amorphous Si$_{3}$N$_{4}$ surface with 4.3 NH$_{2}$ nm⁻² and 4.3 NH nm⁻², reaction Ru(dmbd)(CO)3 → RuC9H10O3(NH2)* (in which the surface's Si-N bond parts, with what it took from the surface in brackets; Ru(dmbd)(CO)3 = tricarbonyl(2,3-dimethylbutadiene)ruthenium) at a full inhibitor layer of butanal (bound by butanal → C4H8O*; 0.9 per nm²), A = 1.16 nm² per cell | r2SCAN+rVV10 (remark: one patch of a glass that a learned potential made; the slab has a lower form) | r‡(O–Si) for the reacting atoms: 1.74 angstrom | r‡(C–N) for the reacting atoms: 1.31 angstrom | r‡(Si–N) for the reacting atoms: 2.30 angstrom